{"formula": "Cs₂LuScS₄", "sg": "R3̄m", "xc": "HSE06", "volumetric mass density [g/cm³]": 4.734, "mean distance to the closest neighbouring atom [Å]": 2.870, "unit-cell parameter a [Å]": 3.950, "c [Å]": 47.82, "average S-site bond length (3 nearest neighbors) [Å]": 2.679}